wurtzite ZnO with 33.3% Mg on the cation sublattice, stress-free, one quasi-random Zn32Mg16O48 cell, lowest unconstrained path found for polarization reversal in 48 formula units; HSE06 on r2SCAN+rVV10 geometries; calculated E_gap (at the transition state) 3.4 eV
cyclo[CH2CH2CH2CH2CH] adsorbed on Si-terminated NiSi2(111); rev-vdW-DF2; net atoms-in-molecules (AIM) charge of the adsorbate -0.60 e; work function shift on adsorption at 1 adsorbate per 1.15 nm² -0.34 eV; highest-frequency harmonic mode of the adsorbate 2996 cm-1